Computed values

[r2SCAN+rVV10] monoclinic C34H28CaN2O8P2 in C2, no. 5: number of electrons in occupied 2p states per N atom = 3.6, barycentre of the filled part of the N 2p band referenced to the valence band edge Ev = -3.95 eV, number of electrons in occupied 1s states per H atom = 0.7, barycentre of the filled part of the H 1s band referenced to the valence band edge Ev = -5.71 eV
[r2SCAN+rVV10] triclinic C10H40Mn2N10S6Sn2 in P-1, no. 2: number of electrons in occupied 2p states per N atom = 4.0, barycentre of the filled part of the N 2p band referenced to the valence band edge Ev = -6.42 eV, number of electrons in occupied 1s states per H atom = 0.6, barycentre of the filled part of the H 1s band referenced to the valence band edge Ev = -7.08 eV, number of electrons in occupied 3d states per Mn atom = 5.2, barycentre of the filled part of the Mn 3d band referenced to the valence band edge Ev = -2.04 eV
[r²SCAN] orthorhombic Mg2CoRuAs2 in Ibam, no. 72: number of electrons in occupied 3d states per Co atom = 8.0, Co 3d-band center vs. EF (occupied states) = -1.89 eV, number of electrons in occupied 4d states per Ru atom = 7.6, Ru 4d-band center vs. EF (occupied states) = -2.67 eV, number of electrons in occupied 4s states per As atom = 1.7, As 4s-band center vs. EF (occupied states) = -12.26 eV
[r²SCAN] monoclinic La2Ir2In in C2/c, no. 15: number of electrons in occupied 5s states per In atom = 1.1, In 5s-band center vs. EF (occupied states) = -6.03 eV, number of electrons in occupied 5p states per In atom = 2.1, In 5p-band center vs. EF (occupied states) = -2.42 eV
[r2SCAN+rVV10] monoclinic Co2PdSn4Se12 in C2/m, no. 12: number of electrons in occupied 3d states per Co atom = 7.7, barycentre of the filled part of the Co 3d band referenced to the valence band edge Ev = -1.62 eV, number of electrons in occupied 4d states per Pd atom = 9.0, barycentre of the filled part of the Pd 4d band referenced to the valence band edge Ev = -3.11 eV, number of electrons in occupied 5s states per Sn atom = 1.3, barycentre of the filled part of the Sn 5s band referenced to the valence band edge Ev = -8.15 eV
[r²SCAN] monoclinic KY(CO3)2 in C2/c, no. 15: number of electrons in occupied 2p states per O atom = 4.8, barycentre of the filled part of the O 2p band referenced to the valence band edge Ev = -3.10 eV
[r²SCAN] cubic BiPtS in P2_13, no. 198: number of electrons in occupied 3p states per S atom = 4.6, S 3p-band center vs. EF (occupied states) = -4.39 eV
[r2SCAN+U] rhombohedral NiFe3Sn2(PO4)6 in R3, no. 146: number of electrons in occupied 3d states per Ni atom = 8.2, barycentre of the filled part of the Ni 3d band referenced to the valence band edge Ev = -3.88 eV, number of electrons in occupied 3d states per Fe atom = 5.8, barycentre of the filled part of the Fe 3d band referenced to the valence band edge Ev = -6.24 eV, number of electrons in occupied 5s states per Sn atom = 0.7, barycentre of the filled part of the Sn 5s band referenced to the valence band edge Ev = -10.24 eV
[r²SCAN] tetragonal Ba2Bi2O5 in P4/mmm, no. 123: number of electrons in occupied 5p states per Ba atom = 5.9, Ba 5p-band center vs. EF (occupied states) = -13.62 eV, number of electrons in occupied 6s states per Bi atom = 1.6, Bi 6s-band center vs. EF (occupied states) = -9.76 eV, number of electrons in occupied 6p states per Bi atom = 1.5, Bi 6p-band center vs. EF (occupied states) = -5.23 eV
[r²SCAN] SnP4O11 in Cmce: number of electrons in occupied 5s states per Sn atom = 1.8, barycentre of the filled part of the Sn 5s band referenced to the valence band edge Ev = -2.49 eV, number of electrons in occupied 5p states per Sn atom = 0.9, barycentre of the filled part of the Sn 5p band referenced to the valence band edge Ev = -4.49 eV, number of electrons in occupied 3p states per P atom = 1.1, barycentre of the filled part of the P 3p band referenced to the valence band edge Ev = -6.75 eV
[r²SCAN] Mg5InAl in P4/mmm: number of electrons in occupied 5s states per In atom = 1.7, In 5s-band center vs. EF (occupied states) = -5.43 eV, number of electrons in occupied 5p states per In atom = 3.3, In 5p-band center vs. EF (occupied states) = -2.66 eV, number of electrons in occupied 3p states per Al atom = 3.6, Al 3p-band center vs. EF (occupied states) = -2.19 eV
[r²SCAN] monoclinic Ca8Ir2Zn in Cm, no. 8: number of electrons in occupied 5d states per Ir atom = 8.9, Ir 5d-band center vs. EF (occupied states) = -2.01 eV, number of electrons in occupied 3d states per Zn atom = 10, Zn 3d-band center vs. EF (occupied states) = -7.18 eV
[r²SCAN] hexagonal ScNi2Ge in P6_3/mmc, no. 194: number of electrons in occupied 3d states per Sc atom = 1.9, Sc 3d-band center vs. EF (occupied states) = -2.17 eV, number of electrons in occupied 3d states per Ni atom = 8.9, Ni 3d-band center vs. EF (occupied states) = -2.01 eV, number of electrons in occupied 4s states per Ge atom = 1.4, Ge 4s-band center vs. EF (occupied states) = -9.50 eV
[r²SCAN] trigonal Pb3Zn3V2TeO14 in P321, no. 150: number of electrons in occupied 6s states per Pb atom = 1.9, barycentre of the filled part of the Pb 6s band referenced to the valence band edge Ev = -5.09 eV, number of electrons in occupied 6p states per Pb atom = 0.9, barycentre of the filled part of the Pb 6p band referenced to the valence band edge Ev = -2.65 eV, number of electrons in occupied 3d states per Zn atom = 9.9, barycentre of the filled part of the Zn 3d band referenced to the valence band edge Ev = -4.03 eV
[r²SCAN] rhombohedral Na6Ca3P4S16 in R3m, no. 160: number of electrons in occupied 3p states per P atom = 2.8, number of electrons in occupied 3p states per S atom = 4.8, barycentre of the filled part of the S 3p band referenced to the valence band edge Ev = -2.13 eV
[r²SCAN] tetragonal BaCa2LaCu in P4/mmm, no. 123: number of electrons in occupied 5p states per Ba atom = 6.0, Ba 5p-band center vs. EF (occupied states) = -14.51 eV, number of electrons in occupied 5d states per La atom = 2.7, La 5d-band center vs. EF (occupied states) = -1.10 eV, number of electrons in occupied 4f states per La atom = 0.1, La 4f-band center vs. EF (occupied states) = -1.29 eV
[r2SCAN+rVV10] C12H8S4 in P-1: number of electrons in occupied 2p states per C atom = 3.1, number of electrons in occupied 1s states per H atom = 0.7, barycentre of the filled part of the H 1s band referenced to the valence band edge Ev = -5.82 eV, number of electrons in occupied 3p states per S atom = 4.1, barycentre of the filled part of the S 3p band referenced to the valence band edge Ev = -2.86 eV
[r²SCAN] Y8RhGa2 in C2/m: number of electrons in occupied 4d states per Y atom = 2.0, Y 4d-band center vs. EF (occupied states) = -1.37 eV, number of electrons in occupied 4d states per Rh atom = 8.4, Rh 4d-band center vs. EF (occupied states) = -2.68 eV, number of electrons in occupied 4s states per Ga atom = 1.2, Ga 4s-band center vs. EF (occupied states) = -6.28 eV
[r²SCAN] monoclinic Ni5Ga in C2/m, no. 12: number of electrons in occupied 3d states per Ni atom = 8.8, Ni 3d-band center vs. EF (occupied states) = -2.09 eV, number of electrons in occupied 4s states per Ga atom = 1.3, Ga 4s-band center vs. EF (occupied states) = -7.84 eV, number of electrons in occupied 4p states per Ga atom = 2.7, Ga 4p-band center vs. EF (occupied states) = -4.38 eV
[r²SCAN] hexagonal Sc3AuAl3Sn2 in P-62m, no. 189: number of electrons in occupied 5s states per Sn atom = 1.3, Sn 5s-band center vs. EF (occupied states) = -8.39 eV, number of electrons in occupied 5p states per Sn atom = 3.1, Sn 5p-band center vs. EF (occupied states) = -3.28 eV
[r²SCAN] rhombohedral Y2Fe2Ni15 in R-3m, no. 166: number of electrons in occupied 4d states per Y atom = 2.3, Y 4d-band center vs. EF (occupied states) = -2.87 eV, number of electrons in occupied 3d states per Fe atom = 6.6, Fe 3d-band center vs. EF (occupied states) = -3.27 eV, number of electrons in occupied 3d states per Ni atom = 8.8, Ni 3d-band center vs. EF (occupied states) = -2.19 eV
[r²SCAN] rhombohedral BaMg4AgIn2 in R-3m, no. 166: number of electrons in occupied 5p states per In atom = 3.6, In 5p-band center vs. EF (occupied states) = -1.97 eV
[r²SCAN] orthorhombic Ag3(NO3)2(N3) in Cmc2_1, no. 36: number of electrons in occupied 4d states per Ag atom = 9.9, barycentre of the filled part of the Ag 4d band referenced to the valence band edge Ev = -1.94 eV, number of electrons in occupied 2p states per N atom = 2.7, barycentre of the filled part of the N 2p band referenced to the valence band edge Ev = -6.58 eV, number of electrons in occupied 2p states per O atom = 4.5, barycentre of the filled part of the O 2p band referenced to the valence band edge Ev = -4.39 eV
[r²SCAN] monoclinic Hf2Zr4C3Sb3 in C2/c, no. 15: number of electrons in occupied 5p states per Sb atom = 3.5, Sb 5p-band center vs. EF (occupied states) = -3.41 eV
[r²SCAN] Na3MgHP2O8 in P-1: number of electrons in occupied 1s states per H atom = 0.4, barycentre of the filled part of the H 1s band referenced to the valence band edge Ev = -7.52 eV, number of electrons in occupied 3p states per P atom = 1.1, barycentre of the filled part of the P 3p band referenced to the valence band edge Ev = -4.77 eV, number of electrons in occupied 2p states per O atom = 5.1, barycentre of the filled part of the O 2p band referenced to the valence band edge Ev = -2.53 eV
[r2SCAN+rVV10] triclinic MnP2S8 in P-1, no. 2: number of electrons in occupied 3d states per Mn atom = 5.3, barycentre of the filled part of the Mn 3d band referenced to the valence band edge Ev = -3.38 eV, number of electrons in occupied 3p states per P atom = 2.8, number of electrons in occupied 3p states per S atom = 4.4, barycentre of the filled part of the S 3p band referenced to the valence band edge Ev = -2.98 eV
[r2SCAN+U] monoclinic LuFe2O4 in Pm, no. 6: number of electrons in occupied 2p states per O atom = 5.1, barycentre of the filled part of the O 2p band referenced to the valence band edge Ev = -3.71 eV
[r²SCAN] monoclinic Ag3Rh(PO4)2 in C2/m, no. 12: number of electrons in occupied 4d states per Ag atom = 9.9, barycentre of the filled part of the Ag 4d band referenced to the valence band edge Ev = -2.26 eV, number of electrons in occupied 4d states per Rh atom = 7.3, barycentre of the filled part of the Rh 4d band referenced to the valence band edge Ev = -2.26 eV, number of electrons in occupied 3p states per P atom = 1.1, barycentre of the filled part of the P 3p band referenced to the valence band edge Ev = -6.78 eV
[r²SCAN] sillenite Bi12GaO20: number of electrons in occupied 4p states per Ga atom = 0.8, Ga 4p-band center vs. EF (occupied states) = -3.12 eV, number of electrons in occupied 2p states per O atom = 5.0, O 2p-band center vs. EF (occupied states) = -2.24 eV
[r2SCAN+U] SrCuRuO5 in C2/c: number of electrons in occupied 3d states per Cu atom = 9.2, Cu 3d-band center vs. EF (occupied states) = -3.89 eV, number of electrons in occupied 4d states per Ru atom = 5.4, Ru 4d-band center vs. EF (occupied states) = -4.93 eV, number of electrons in occupied 2p states per O atom = 4.9, O 2p-band center vs. EF (occupied states) = -3.20 eV
[r²SCAN] NiAs-type NiBi: number of electrons in occupied 3d states per Ni atom = 8.9, Ni 3d-band center vs. EF (occupied states) = -1.82 eV, number of electrons in occupied 6s states per Bi atom = 1.8, Bi 6s-band center vs. EF (occupied states) = -11.30 eV, number of electrons in occupied 6p states per Bi atom = 3.3, Bi 6p-band center vs. EF (occupied states) = -3.60 eV
[r2SCAN+U] rhombohedral RbBa2Ni2F9 in R3m, no. 160: number of electrons in occupied 4p states per Rb atom = 6.0, barycentre of the filled part of the Rb 4p band referenced to the valence band edge Ev = -7.65 eV, number of electrons in occupied 5p states per Ba atom = 5.9, barycentre of the filled part of the Ba 5p band referenced to the valence band edge Ev = -9.71 eV, number of electrons in occupied 3d states per Ni atom = 8.2, barycentre of the filled part of the Ni 3d band referenced to the valence band edge Ev = -1.47 eV